* Mg10TiSnO20B4 [C2/m]: DFT-r2SCAN calculated Eg 3.85 eV
* PuHgRbSe3 [Cmcm]: DFT-HSE06 calculated Eg 1.70 eV
* VPbCsS4 [P21/m]: DFT-HSE06 calculated Eg 2.49 eV
* Rb3Ge2H4 [C2/c]: DFT-HSE06 calculated Eg 0.00 eV